{"formula": "N2O* dissociation to N2* and O* on the PhEt-covered Mo(110) surface (1.7 PhEt/nm²)", "case": "1.75 nm² cell, PhEt: ethylbenzene", "xc": "RPBE//rev-vdW-DF2", "remark": "not checked against measurements; it may split as it lands; the search may have missed a lower arrangement of the layer", "ΔEr (each adsorbed species calculated separately) [eV]": -3.10}
{"formula": "amorphous 2:1:2 indium-gallium-zinc oxide", "case": "O atom (bonded to 1 In, 1 Ga and 1 Zn; 3.68 Å from the defect) at interstitial H (charge +1; as a hydroxyl; nearest metals Zn at 2.5 Å, In at 2.7 Å, Zn at 2.7 Å, In at 2.8 Å and In at 3.5 Å)", "xc": "r2SCAN meta-GGA", "remark": "not checked against measurements; a learned potential made the glass; includes a lasting rearrangement of the glass; without the cell's charged background, about 0.2 eV higher per unit of positive charge; with the core hole its sign may differ", "initial-state ΔBE(O 1s) vs. the O mean in the defect-free film [eV]": -0.31, "initial-state chemical shift of the O 1s XPS binding energy from the same atom's defect-free value [eV]": -0.05}
{"formula": "non-crystalline GaF3", "case": "ligand transfer F* + SiCl4 → Cl* + SiFCl3, which hands Cl to a top Ga atom (originally bonded to 5 F), cell area 1.39 nm²", "xc": "r2SCAN+rVV10", "remark": "one site of one small amorphous model", "d(Cl–Ga) of the new bond in the product [Å]": 2.08}
{"formula": "the reaction SiCl4* → SiCl3* + Cl* on Ni-terminated δ-Ni2Si(100) (axes b < a < c) precovered with 5.7 Cl per nm²", "case": "1.05 nm² cell", "xc": "harmonic transition-state theory on RPBE//rev-vdW-DF2", "remark": "any barrier to entering the layer is left out; DFT didn't follow the whole path; may be too fast, as any rise to the separated fragments isn't counted", "log10(reaction probability per collision from the gas) at 300 °C, site blocking by the layer ignored": -18.2}
{"formula": "HfO2", "sg": "Pca21", "case": "In on Hf's site, charge -2, spin 1/2, about C1 symmetry, nucleus: O with 3 Hf at 2.09 to 2.20 Å and 1 In at 2.41 Å, 2.41 Å from the atom with the most spin", "xc": "r2SCAN on HSE06 geometries", "remark": "this charge is never the stable one; the electron may be partly the host's own", "¹⁷O quadrupolar coupling constant CQ [MHz]": -1.15, "spin-up minus spin-down electron count in the atom's Voronoi cell [electrons]": 0.033}
{"formula": "amorphous Ga-Zn oxide (Ga:Zn = 2:1)", "case": "Ga atom (bonded to 5 O; 3.55 Å from the defect) at an O vacancy holding one H (charge +1; as H on metal; the missing O was bonded to 2 Ga and 2 Zn; nearest metals Zn at 1.9 Å, Ga at 1.9 Å, Zn at 2.4 Å, Ga at 2.4 Å and Zn at 3.4 Å)", "xc": "r2SCAN meta-GGA", "remark": "not checked against measurements; a learned potential made the glass; without the cell's charged background, about 0.2 eV higher per unit of positive charge; with the core hole its sign may differ", "initial-state ΔBE(Ga 1s) vs. the Ga mean in the defect-free film [eV]": -0.18, "initial-state chemical shift of the Ga 1s XPS binding energy from the same atom's defect-free value [eV]": 0.16}
{"formula": "HfZrO4", "sg": "Pc", "case": "La–H complex (La_Zr–H_i), polar orthorhombic phase, alternating Hf and Zr (001) layers, charge state -2, C1 symmetry", "xc": "r2SCAN meta-GGA", "d(H–Hf) at the defect (96-atom host supercell, 1 k-point) [Å]": 2.043, "total spin moment m_spin [μB]": 0}
{"formula": "wurtzite GaN", "sg": "P6_3mc", "case": "Mn–vacancy complex (Mn_Ga–Vac_Ga), charge -2, spin 3/2, about Cs symmetry, nucleus: Ga with 4 N at 1.92 to 1.96 Å, 3.17 Å from the atom with the most spin, mean of 2 alike", "xc": "HSE06 hybrid DFT", "remark": "may be spin-contaminated; the isotropic part lacks core polarization", "smallest-magnitude principal value of the ⁶⁹Ga hyperfine tensor [MHz]": 46.3, "middle principal value of A(⁶⁹Ga) by magnitude [MHz]": 46.7, "⁶⁹Ga A-tensor eigenvalue of largest magnitude [MHz]": 53.2}
{"formula": "zinc-blende GaP", "case": "vacancy–H complex (Vac_P–H_i), -1 charge state, S = 1/2, symmetry close to Cs", "xc": "HSE06 hybrid DFT", "total spin-up minus spin-down population of the Ga atoms [electrons]": 0.57, "total spin-up minus spin-down population of the H atoms [electrons]": 0.09, "total spin-up minus spin-down population of the P atoms [electrons]": 0.34}
{"formula": "monoclinic ZrO2", "sg": "P2_1/c", "case": "La–Ta complex (La_Zr–Ta_Zr), charge +1, spin 1/2, about C1 symmetry, nucleus: Zr with 7 O at 2.03 to 2.27 Å, 2.27 Å from the atom with the most spin", "xc": "HSE06 hybrid DFT", "remark": "hardly checked against measurements for such a metal; a lower, rearranged state exists; the isotropic part is numerically unsure by about 3 MHz; the isotropic part lacks core polarization", "⁹¹Zr principal hyperfine coupling constant of smallest magnitude [MHz]": 4.83, "intermediate-magnitude principal value of the ⁹¹Zr hyperfine tensor [MHz]": 4.99, "⁹¹Zr principal hyperfine coupling constant of largest magnitude [MHz]": 5.86}
{"formula": "Co(0001) (clean surface)", "case": "ordered monolayer of the carboxylic acid C12H25NO2 (R-COOH → RCOO* + ½ H2, R = 11-aminoundecyl)", "xc": "rev-vdW-DF2", "remark": "not checked against measurements; a small difference, which magnifies errors", "differential reaction energy per molecule from 3.81 to 4.76 molecules/nm² (negative = favorable) [eV]": -2.1, "differential reaction energy per molecule from 4.76 to 5.44 molecules/nm² (negative = favorable) [eV]": -1.7}
{"formula": "the aqueous oxidation of the Si-Si bond of Si(OH)3-SiH2BH3⁻ (a cluster model of boron-doped silicon) by peracetic acid", "case": "3 further explicit waters, etchant at 1 mol/L, an alternative to the lowest path found, one-step oxidation", "xc": "r2SCAN-D4/SMD//B3LYP-D4", "remark": "this method missed its lab check", "ΔG‡ at 25 °C (maximum rise in G from the reactants or any prior minimum) [kJ mol⁻¹]": 57.8}
{"formula": "amorphous indium gallium oxide with an atomic In:Ga ratio of 3:1", "case": "O atom (of a hydroxyl; neighbours Ga at 2.11 Å (which has 6 O), In at 2.27 Å (6 O), In at 2.57 Å (6 O); H at 0.974 Å; 0.97 Å from the defect) at interstitial H (charge +1; as a hydroxyl; nearest metals Ga at 2.4 Å, In at 2.6 Å, In at 2.7 Å, In at 2.8 Å and In at 3.1 Å), convolved with a 1 eV broadening function, energies calibrated on the observed peak of ZnO", "xc": "r2SCAN with a full core hole", "remark": "such values missed their lab check; a learned potential made the glass", "onset energy of the oxygen K-edge NEXAFS spectrum at the 0.25 Mb level [eV]": 533.49, "O K-edge XAS centroid (528–548 eV) [eV]": 539.37, "O K-edge NEXAFS peak position (1st of 3) [eV]": 536.5, "O K-edge NEXAFS peak energy (2nd peak out of 3) [eV]": 541.0, "energy position of peak 3 of 3 in the O K-edge absorption spectrum [eV]": 544.9}
{"formula": "non-crystalline SnO2", "case": "one H2 molecule, most favorable site in one cell, center to nearest glass atom 2.7 Å before insertion, shortest contact after insertion 2.45 Å for H–O", "xc": "rev-vdW-DF2 on r2SCAN+rVV10 geometries", "remark": "not checked against measurements; a learned potential made the glass; for the intact gas, which may also react with the glass", "solution energy (relative to the free gas, negative if bound) [eV]": -0.12}
{"formula": "wurtzite AlN", "case": "W incorporated on the Al sublattice, orientation-averaged, 1E20 defects/cm3, defect charge +2 e, 1 unpaired e⁻, free-carrier scattering not included", "xc": "HSE06 (partly with r2SCAN force constants) + T-matrix and Boltzmann transport", "remark": "the same calculation in r2SCAN missed its lab check on dopants that give free carriers; leaves out scattering by the defect's spin or reorientation; from a small supercell, whose images affect the defect strongly; the force constants are rough", "lattice thermal conductivity at room temperature with defect scattering from the mass difference only [W m⁻¹ K⁻¹]": 121}
{"formula": "beta-Ga2O3", "sg": "C2/m", "case": "In–Zn complex (In_Ga–Zn_Ga), net charge -1, at the Ga lattice position having 6 O atoms 1.94 to 2.07 Å away", "xc": "r2SCAN meta-GGA", "avg. Bader charge (2 Ga sites, 2.7 Å from defect center) [e]": 2.00, "net Bader charge of one oxygen atom located 3.2 Å from the centre of the defect [e]": -1.29, "net Bader charge of one oxygen atom located 3.3 Å from the centre of the defect [e]": -1.29, "avg. Bader charge (2 O sites, 3.4 Å from defect center) [e]": -1.30, "net Bader charge of one gallium atom located 4.0 Å from the centre of the defect [e]": 2.00, "net Bader charge of one gallium atom located 4.1 Å from the centre of the defect [e]": 2.00}